Simulation summary

[r2SCAN+rVV10] Ni (nickel), (331) face: surface energy = 2.81 J/m2; vs experiment: Ni (Fm-3m): mean surface energy = 2.28 J/m² (crystal-vapor)